First-principles data

Mo_Ti at the coincidence-site interface between C54 TiSi2(001) and 3C-SiC(111) terminated by Si, most stable site, one solute atom per 0.59 nm², matched at 3:7 surface cells, rotated by 10.7°, SiC strained by 1.6% and 1%, with a the shortest axis and c the longest by r2SCAN meta-GGA (remark: an idealized interface, with no sites tried inside the SiC) -> nearest Si neighbour distance from the Mo solute 2.48 Å, nearest Ti neighbour distance from the Mo solute 2.92 Å, Bader charge of the molybdenum solute 0.11 e, Voronoi volume of the Mo solute 14.0 Å3